When HfZr3Cu2 (space group P4/mmm) is calculated with r2SCAN meta-GGA, the number of electrons in occupied 5d states per Hf atom is 3.0, the occupied Hf 5d band centre relative to EF is -1.38 eV, the number of electrons in occupied 4d states per Zr atom is 3.2, the occupied Zr 4d band centre relative to EF is -1.78 eV, the number of electrons in occupied 3d states per Cu atom is 9.6 and the occupied Cu 3d band centre relative to EF is -3.41 eV. When iron(III) titanate (Fe2TiO5) (space group P1) is calculated with r2SCAN+U, the number of electrons in occupied 3d states per Fe atom is 5.6, the DOS-weighted average of E − E_VBM over occupied Fe 3d states is -5.61 eV, the number of electrons in occupied 3d states per Ti atom is 1.9, the DOS-weighted average of E − E_VBM over occupied Ti 3d states is -3.66 eV, the number of electrons in occupied 2p states per O atom is 5.1 and the DOS-weighted average of E − E_VBM over occupied O 2p states is -2.93 eV. We ran r2SCAN+rVV10 on C12H22B12Cl12N4 (space group P-1) and found that its number of electrons in occupied 2p states per C atom is 2.9, its DOS-weighted average of E − E_VBM over occupied C 2p states is -4.85 eV, its number of electrons in occupied 1s states per H atom is 0.7, its DOS-weighted average of E − E_VBM over occupied H 1s states is -5.35 eV, its number of electrons in occupied 2p states per B atom is 2.0 and its DOS-weighted average of E − E_VBM over occupied B 2p states is -4.42 eV. When Sc2TiNi4Si4 (scandium titanium nickel silicide) (space group Immm) is calculated with r2SCAN meta-GGA, the number of electrons in occupied 3p states per Si atom is 3.2 and the occupied Si 3p band centre relative to EF is -3.47 eV. When intermetallic Ce2Ru2In3 (space group Pnma) is calculated with r2SCAN meta-GGA, the number of electrons in occupied 5s states per In atom is 1.0, the occupied In 5s band centre relative to EF is -5.97 eV, the number of electrons in occupied 5p states per In atom is 2.0 and the occupied In 5p band centre relative to EF is -2.51 eV. When Y2ZrAlN (yttrium zirconium aluminum nitride) (space group P4/mmm) is calculated with r2SCAN meta-GGA, the number of electrons in occupied 2p states per N atom is 4.1 and the occupied N 2p band centre relative to EF is -4.36 eV. When Fr2MnBr4 (space group P21/m) is calculated with r2SCAN+U+rVV10, the number of electrons in occupied 3d states per Mn atom is 5.2, the DOS-weighted average of E − E_VBM over occupied Mn 3d states is -2.80 eV, the number of electrons in occupied 4p states per Br atom is 5.7 and the DOS-weighted average of E − E_VBM over occupied Br 4p states is -1.38 eV. We ran r2SCAN+rVV10 on C8H11N3O4 (space group P2_1) and found that its number of electrons in occupied 2p states per C atom is 2.5, its DOS-weighted average of E − E_VBM over occupied C 2p states is -6.07 eV, its number of electrons in occupied 1s states per H atom is 0.6, its DOS-weighted average of E − E_VBM over occupied H 1s states is -7.30 eV, its number of electrons in occupied 2p states per O atom is 4.7 and its DOS-weighted average of E − E_VBM over occupied O 2p states is -4.35 eV. When SrCaZn2Bi4 (space group I4mm) is calculated with r2SCAN+rVV10, the number of electrons in occupied 3d states per Zn atom is 10, the occupied Zn 3d band centre relative to EF is -7.80 eV, the number of electrons in occupied 6s states per Bi atom is 1.9, the occupied Bi 6s band centre relative to EF is -11.02 eV, the number of electrons in occupied 6p states per Bi atom is 4.1 and the occupied Bi 6p band centre relative to EF is -2.54 eV. We ran r2SCAN meta-GGA on SrPdAs (space group P-6m2) and found that its number of electrons in occupied 4d states per Pd atom is 9.4, its occupied Pd 4d band centre relative to EF is -2.82 eV, its number of electrons in occupied 4s states per As atom is 1.7, its occupied As 4s band centre relative to EF is -10.76 eV, its number of electrons in occupied 4p states per As atom is 4.2 and its occupied As 4p band centre relative to EF is -2.48 eV. When Ba2Zn2Ga2Cr7Sn2O22 (space group P-3m1) is calculated with r2SCAN+U, the number of electrons in occupied 5p states per Sn atom is 0.9, the occupied Sn 5p band centre relative to EF is -4.90 eV, the number of electrons in occupied 2p states per O atom is 5.1 and the occupied O 2p band centre relative to EF is -3.66 eV. We ran r2SCAN meta-GGA on intermetallic Ce3Ru4Al12 (space group P6_3/mmc) and found that its number of electrons in occupied 3p states per Al atom is 2.0 and its occupied Al 3p band centre relative to EF is -3.36 eV. When intermetallic Zr3Pt3ZnIn2 (space group Amm2) is calculated with r2SCAN meta-GGA, the number of electrons in occupied 5s states per In atom is 1.2, the occupied In 5s band centre relative to EF is -6.33 eV, the number of electrons in occupied 5p states per In atom is 2.5 and the occupied In 5p band centre relative to EF is -3.06 eV. We ran r2SCAN+rVV10 on La6PdSb2 (lanthanum palladium antimonide) (space group P-62m) and found that its number of electrons in occupied 5s states per Sb atom is 1.5, its occupied Sb 5s band centre relative to EF is -9.22 eV, its number of electrons in occupied 5p states per Sb atom is 3.6 and its occupied Sb 5p band centre relative to EF is -2.56 eV. We ran r2SCAN+U on Co3OF5 (space group Pm) and found that its number of electrons in occupied 3d states per Co atom is 7.0, its DOS-weighted average of E − E_VBM over occupied Co 3d states is -3.13 eV, its number of electrons in occupied 2p states per O atom is 5.0, its DOS-weighted average of E − E_VBM over occupied O 2p states is -2.96 eV, its number of electrons in occupied 2p states per F atom is 5.7 and its DOS-weighted average of E − E_VBM over occupied F 2p states is -4.64 eV. We ran r2SCAN+rVV10 on Fr5NaBr6 (francium sodium bromide) (space group C2/m) and found that its number of electrons in occupied 4p states per Br atom is 5.8 and its DOS-weighted average of E − E_VBM over occupied Br 4p states is -0.41 eV.